Compound & Symmetry & Case & Method & Remark & Result \\
\hline
a-SiO2 functionalized with OH at 4.1 groups/nm² & - & O atom (in a molecule with no bond to the surface; bonded to H and C; donating an H bond to O) of intact adsorbed tBuCOOH, surface coverage 0.69 nm⁻² & r²SCAN on r²SCAN+rVV10 geometries & one small patch, and a learned potential made the glass; the surface is metastable, as it has a lower form & atoms-in-molecules (AIM) charge on O in the ground state -1.27 e; Q_Bader of O (final state, incl. core-hole charge) -0.76 e; Bader electrons gained by the adsorbate upon core-hole creation (overestimates the charge transfer) 0.11 \\
clean TiN(100) surface & - & O atom (bonded to C, and to Ti of the surface) of intact adsorbed acetone, surface coverage 0.86 nm⁻² & r²SCAN on r²SCAN+rVV10 geometries & - & atoms-in-molecules (AIM) charge on O in the ground state -1.09 e; Q_Bader of O (final state, incl. core-hole charge) -0.71 e; Bader electrons gained by the adsorbate upon core-hole creation (overestimates the charge transfer) 0.61 \\
α-Al2O3 & R-3c & C on Al's site next to a vacancy of O, charge +1 & r2SCAN & - & mean Bader charge per atom for 2 O atoms lying 1.9 Å from the defect center -1.42 e; q_Bader(Al) for one atom 2.4 Å from the defect center 2.48 e; mean Bader charge per atom for 2 Al atoms lying 2.5 Å from the defect center 2.49 e; mean Bader charge per atom for 4 O atoms lying 2.6 Å from the defect center -1.67 e; q_Bader(O) for one atom 2.7 Å from the defect center -1.64 e; mean Bader charge per atom for 2 O atoms lying 3.1 Å from the defect center -1.68 e \\
InGaZnO4 & P2/m, No. 10 & complex of an Al atom occupying a Ga lattice site and an In monovacancy, q = -3 defect on the In lattice site with d(In–O) = 2.15–2.21 Å (×6), Ga/Zn row-ordered model & r2SCAN & - & q_Bader(O) for one atom 1.2 Å from the defect center -1.42 e; q_Bader(O) for one atom 1.9 Å from the defect center -1.43 e; mean Bader charge per atom for 2 O atoms lying 2.8 Å from the defect center -1.27 e; q_Bader(In) for one atom 2.8 Å from the defect center 1.94 e; q_Bader(In) for one atom 2.9 Å from the defect center 1.93 e; q_Bader(O) for one atom 3.0 Å from the defect center -1.43 e \\
bare (-111) surface of monoclinic HfO2 & - & surface O atom (bonded to 2 Hf, and to Ga of the adsorbate; level with the adsorbate-free surface's top heavy atom) beside intact adsorbed GaEt3, surface coverage 0.76 nm⁻² & r²SCAN on r²SCAN+rVV10 geometries & - & atoms-in-molecules (AIM) charge on O in the ground state -1.28 e; Q_Bader of O (final state, incl. core-hole charge) -0.78 e \\
beta-Ga2O3 & - & complex of a F atom occupying an O lattice site and a N atom occupying an O lattice site, net charge 0, at one O lattice position having 3 Ga atoms 1.84 to 1.94 Å away and another having 4 Ga atoms 1.87 to 2.07 Å away & r2SCAN & - & mean Bader charge per atom for 5 O atoms lying 3.8 Å from the defect center -1.30 e; q_Bader(O) for one atom 4.4 Å from the defect center -1.30 e \\
monoclinic ZrO2 & - & complex of a N atom occupying an O lattice site and H at an interstitial site, net charge 0, at the O lattice position having 3 Zr atoms 2.05 to 2.16 Å away & r2SCAN & - & q_Bader(O) for one atom 2.9 Å from the defect center -1.36 e; q_Bader(O) for one atom 3.0 Å from the defect center -1.36 e; mean Bader charge per atom for 2 Zr atoms lying 3.2 Å from the defect center 2.66 e; q_Bader(O) for one atom 3.3 Å from the defect center -1.30 e; q_Bader(O) for one atom 3.4 Å from the defect center -1.30 e; q_Bader(O) for one atom 3.5 Å from the defect center -1.36 e \\
bixbyite In2O3 & Ia-3, No. 206 & Pb atom occupying an In lattice site, charge +1, on the In site with 6 O at 2.13 to 2.23 Å, atom: O with 1 Pb at 2.14 Å and 3 In at 2.21 to 2.26 Å, 2.1 Å from the defect & r2SCAN & - & QTAIM atomic charge of O in the ground state -1.22 e; defect-induced change in the Bader charge on oxygen 0.07 e \\
HfZrO4 & Pc & C on O's site next to a vacancy of O, polar orthorhombic phase, Hf and Zr in alternate (001) planes, charge +2, on the O site with 2 Hf at 2.04 to 2.14 Å and 1 Zr at 2.17 Å and the O site with 2 Zr at 2.03 to 2.16 Å and 1 Hf at 2.13 Å & r2SCAN & - & q_Bader(O) for one atom 4.1 Å from the defect center -1.33 e; q_Bader(O) for one atom 4.2 Å from the defect center -1.33 e; q_Bader(O) for one atom 5.3 Å from the defect center -1.33 e; q_Bader(O) for one atom 5.8 Å from the defect center -1.32 e \\
wurtzite ZnO & P63mc, No. 186 & complex of a Cu atom occupying a Zn lattice site and a F atom occupying an O lattice site, net charge 0 e & r2SCAN & - & mean Bader charge per atom for 3 O atoms lying 2.5 Å from the defect center -1.24 e; q_Bader(Zn) for one atom 2.6 Å from the defect center 1.29 e; mean Bader charge per atom for 2 Zn atoms lying 2.8 Å from the defect center 1.29 e; mean Bader charge per atom for 2 Zn atoms lying 3.2 Å from the defect center 1.27 e; q_Bader(O) for one atom 3.4 Å from the defect center -1.27 e; mean Bader charge per atom for 2 Zn atoms lying 3.8 Å from the defect center 1.27 e \\
OH-terminated anatase TiO2(001) (4.7 terminal OH nm⁻²) & - & O atom (in C9H21O6Ti; bonded to 2 O) of the adsorbed product of the step O-Ti(OiPr)3* + O3 → O-Ti(OiPr)2(OCMe2-OOOH)* (earlier: Ti(OiPr)4 binds at O-H and loses OiPr as iPrOH), surface coverage 0.78 nm⁻² & r²SCAN on r²SCAN+rVV10 geometries & the real surface's full reconstruction is left out; the product may have lower forms & atoms-in-molecules (AIM) charge on O in the ground state -0.06 e \\
Mo(110) with one threefold-site O atom per two top-layer Mo atoms (2×1 periodicity) & - & surface O atom (bonded to 3 Mo, and to Si of the adsorbate; 0.3 Å above the adsorbate-free surface's top heavy atom) beside reacted SiMe3Cl (split into C3H9Si (on O) and Cl (on Mo)), surface coverage 0.89 nm⁻² & r²SCAN on r²SCAN+rVV10 geometries & other products may be lower & atoms-in-molecules (AIM) charge on O in the ground state -1.42 e; Q_Bader of O (final state, incl. core-hole charge) -0.91 e \\